First-principles data

Q: What does CHGNet 0.3.0 (machine-learned potential) give for a (001) slab of rock-salt gallium(III) phosphide [#225] (10.2 Å film)?
A: The surface formation energy is 0.01 J/m2.
Experimentally, GaP (zinc-blende, F-43m) has a surface energy of 1.9 J/m² ((110) face).